zinc tin nitride (space group Cm) by LDA => total-energy difference E − E(ordered Pna21) 115.4 meV atom⁻¹